DFT results

crystal, space group, system, functional, remark, E_f [eV]
WMoSi2, P-6m2, "neutral Si vacancy, 36-atom cell, from the pure elements", DFT (PBE), -, 3.55
Be₄ReGa, F4̄3m, "neutral interstitial hydrogen atom, 24-atom simulation cell, with respect to the elemental phases", DFT (PBE), doubtful: it includes the strain energy of another functional's geometry, 0.58
gamma-CuI, F-43m, "neutral I interstitial, 32-atom cell, I-rich", DFT-LDA, -, 2.10
Hg₆SSe₂Te₃, P3m1, "neutral sulfur antisite on the selenium site (site 2 of 2), 36-atom simulation cell, with respect to the elemental phases", MACE-MPA-0 (machine-learned potential), -, 0.24
TaWMoP3, P3m1, "neutral Ta vacancy, 24-atom cell, from the pure elements", optB88-vdW, doubtful: it includes the strain energy of another functional's geometry, 2.25
LiRhAl₂, Fm3̄m, "neutral rhodium-site vacancy, 32-atom simulation cell, with respect to the elemental phases", LAK, doubtful: it includes the strain energy of another functional's geometry, 3.36
ordered MoS₀.₅SeTe₀.₅, P3m1, "neutral molybdenum-site vacancy (next to 3 Se and 3 Te), referenced to the elemental phases, 24 atoms per supercell, biaxial ε∥ = +1.6% in (0001)", MACE-MPA-0+D3(BJ) (machine-learned potential), -, 2.79
Ga2Al2BP5, Cm, "neutral Ga vacancy (site 1 of 2), 30-atom cell, from the pure elements", DFT (PBE), -, 3.92
ordered Sn₀.₅Ge₀.₅O₂, P3̄m1, "neutral interstitial hydrogen atom, 24-atom simulation cell, with respect to the elemental phases", PBE+D2, doubtful: it includes the strain energy of another functional's geometry, -0.33
Sr2TiNbO6, Fm-3m, "neutral O vacancy, 30-atom cell, from the pure elements", SevenNet-0 (machine-learned potential), -, 5.71
indium arsenide, P3m1, "neutral interstitial hydrogen atom, In-rich chemical potentials, 36 atoms per supercell, biaxial ε∥ = +2% in (0001)", MACE-MPA-0 (machine-learned potential), -, 1.18
Al₅B₂P₇, Cm, "neutral aluminum-site vacancy (site 1 of 3), 28-atom simulation cell, with respect to the elemental phases", PBEsol+D3(BJ), doubtful: it includes the strain energy of another functional's geometry, 3.37